Simulation summary

When ordered CaTlSBr<sub>0.75</sub>Cl<sub>0.25</sub> (space group R3m, no. 160) is calculated with r²SCAN+rVV10, the mean electron mass is 1.15 electron masses.

When β-V<sub>2</sub>O<sub>5</sub> is calculated with rev-vdW-DF2, the mean electron mass is 1.03 electron masses.

When Al<sub>4</sub>GaN<sub>3</sub>As<sub>2</sub> (space group P1, no. 1) is calculated with MS-PBEl, the mean electron mass is 0.31 electron masses.

We ran LDA on an atomically thin sheet of Bi<sub>5</sub>SbS<sub>3</sub>Te<sub>6</sub> (space group Cm, no. 8) (2L) (remark: doubtful: the gap is so narrow that the bands may be inverted) and found that its mean electron mass is 0.12 electron masses.

We ran MS1 on aluminum yttrium oxide (AlYO<sub>3</sub>) (space group C2/m, no. 12) and found that its mean electron mass is 0.47 electron masses.

When Cs2PoCl2Br4 (space group I4/mmm) is calculated with SCAN+rVV10, the mean electron mass is 0.57 electron masses.

When ordered Sr<sub>0.5</sub>Ca<sub>1.5</sub>Al<sub>2</sub>O<sub>5</sub> (space group P1, no. 1) is calculated with r2SCAN, the mean electron mass is 0.48 electron masses.

When MgHg3S4 (space group P-43m) is calculated with revTPSS, the mean electron mass is 0.08 electron masses.

We ran PBEsol on Cs<sub>2</sub>Rb<sub>2</sub>OBr<sub>2</sub> (space group I4/mmm, no. 139) and found that its mean electron mass is 0.36 electron masses.

We ran TASK on chalcopyrite CdSiSb<sub>2</sub> and found that its mean electron mass is 0.07 electron masses.

We ran rVV10 on AlPSiS (space group P3m1, no. 156) and found that its mean electron mass is 0.51 electron masses.

We ran r2SCAN on HfSnO4 (space group I41/amd) and found that its mean electron mass is 0.38 electron masses.

When Pb8Se3Te2S3 (space group P2/m) is calculated with r2SCAN, the mean electron mass is 0.18 electron masses.

When NaBH<sub>3</sub> (space group P-1, no. 2) is calculated with r²SCAN+D3(BJ), the mean electron mass is 0.65 electron masses.

We ran r²SCAN+D3(BJ) on a sheet of Zr4S7Se (space group Cm) (3 layers) and found that its mean electron mass is 0.52 electron masses.

When Cd<sub>3</sub>Zn<sub>3</sub>S<sub>4</sub>Se<sub>2</sub> (space group C2, no. 5) is calculated with HSE12, the mean electron mass is 0.17 electron masses.

We ran BEEF-vdW on potassium indium bromide (K<sub>3</sub>InBr<sub>4</sub>) (space group I4/mmm, no. 139) and found that its mean electron mass is 0.46 electron masses.

We ran PBEsol on tantalum niobium tin oxide (TaNbSnO<sub>6</sub>) (space group C2, no. 5) (remark: doubtful) and found that its mean electron mass is 1.49 electron masses.

We ran r2SCAN on Cs2RbTcO4 (space group I-42m) and found that its mean electron mass is 1.52 electron masses.

We ran PBEsol on CsHgBrCl<sub>2</sub> (space group P2<sub>1</sub>/m, no. 11) and found that its mean electron mass is 0.52 electron masses.

When Cs5KS6 (space group Amm2) is calculated with TPSS, the mean electron mass is 0.60 electron masses.

We ran HISS on Sb<sub>6</sub>SSe<sub>3</sub>Te<sub>5</sub> (space group Cm, no. 8) and found that its mean electron mass is 0.18 electron masses.

When ordered Cs<sub>2</sub>SnBr<sub>0.5</sub>Cl<sub>1.5</sub>I<sub>2</sub> (space group C2/m, no. 12) is calculated with r2SCAN, the mean electron mass is 0.25 electron masses.

When CsZnInP2 (space group C2/m) is calculated with PBEsol, the mean electron mass is 0.36 electron masses.

We ran r2SCAN on Rb<sub>2</sub>Li<sub>4</sub>Ac<sub>2</sub>Bi<sub>3</sub>Sb (space group Cm, no. 8) (remark: doubtful) and found that its mean electron mass is 0.65 electron masses.

When an atomically thin sheet of ordered W<sub>0.2</sub>Mo<sub>0.8</sub>S<sub>2</sub> (space group Cm, no. 8) (1 monolayer) is calculated with r²SCAN+D3(BJ), the mean electron mass is 0.42 electron masses.

We ran r²SCAN+D3(BJ) on Al3GaTe2Se2 (space group Cm) (remark: doubtful) and found that its mean electron mass is 0.40 electron masses.

We ran r2SCAN on tantalum niobium oxide (TaNbO<sub>5</sub>) (space group Cm, no. 8) (remark: doubtful: it relaxed to a cell whose proportions differ from the given one's by over 8%) and found that its mean electron mass is 0.78 electron masses.

When K2HF (space group R-3m) is calculated with HISS, the mean electron mass is 0.57 electron masses.

When RbBr<sub>2</sub>Cl (space group Cm, no. 8) is calculated with r2SCAN, the mean electron mass is 0.83 electron masses.

When strontium hafnium tin oxide (Sr<sub>2</sub>HfSnO<sub>6</sub>) (space group I4/m, no. 87) is calculated with PBEsol, the mean electron mass is 0.38 electron masses.

When Cu<sub>2</sub>MnSiS<sub>4</sub> (space group I-42m, no. 121) is calculated with r2SCAN, the mean electron mass is 1.94 electron masses.